crystal  symmetry  system  method  remark  Sn 3d EB(defective) − EB(pristine) in the initial-state picture for an atom 2.6 Å from the defect centre [eV]  initial-state ΔEB(Sn 3d), defective minus perfect crystal, for a single atom 3.0 Å from the defect centre (lower signed value of 2 site types there) [eV]  Sn 3d BE(defective) − BE(pristine), initial state only, single atom, higher-valued of 2 kinds of site at 3.0 Å from the defect centre [eV]  Sn 3d EB(defective) − EB(pristine) in the initial-state picture for an atom 4.1 Å from the defect centre [eV]
rutile SnO2  P42/mnm  In on Sn's site next to interstitial H, charge 0  r²SCAN  such values missed their lab check, which had only other elements  0.17  -0.01  0.24  -0.25